DFT results

Compound; Case; Method; Remark; Result
free-standing (010) slab of monoclinic (P21/c) ZrO2 with 6 cation layers; 2×1 cell, bare; LDA on r²SCAN+rVV10 geometries; not checked against measurements; "surface energy per unit area (mean of both faces) 1.58 J/m²; energy with respect to the bulk monoclinic (P21/c) phase 440.7 meV per cation; absolute value of the vacuum-level discontinuity across the film 0.00 eV"
freestanding Hf0.5Zr0.5O2 membrane with (101) faces and 3 cation layers, derived from the tetragonal P42/nmc polymorph; indexed on a 3.6 × 3.6 × 5.2 Å cell, Hf and Zr in alternate planes, with 4 H2O taken up on each face per 45 Å² cell; LDA on r²SCAN+rVV10 geometries; "the same calculation in r2SCAN+rVV10 missed its lab check; it may have no barrier to the lower form; only metastable"; "surface energy per unit area (mean of both faces, relative to the crystal and free H2O at 0 K) -0.66 J/m²; average adsorption energy E_ads per H2O molecule, referenced to the clean slab (negative if favourable) -1.477 eV"
a free-standing (100) film of 2 cation layers cut from polar orthorhombic (Pca21) HfO2; polar axis c, with 2 × (O replaced by 2 F) on each face per 25 Å² cell; r²SCAN on r²SCAN+rVV10 geometries; not checked against measurements; "surface energy per unit area (mean of both faces, relative to the crystal and free HF and H2O at 0 K) -1.23 J/m²; E_rel w.r.t. bulk monoclinic P21/c, HF(g) and H2O(g) at 0 K -910.9 meV per cation; ΔE_bulk of the parent phase relative to the m-phase (P21/c) 61.7 meV per cation; absolute value of the vacuum-level discontinuity across the film 0.01 eV"
unsupported 3-cation-layer slab model of the rutile (P42/mnm) TiO2 (110) surface; bare; LDA on r²SCAN+rVV10 geometries; not checked against measurements; "surface energy per unit area (mean of both faces) 1.05 J/m²; absolute value of the vacuum-level discontinuity across the film 0.00 eV"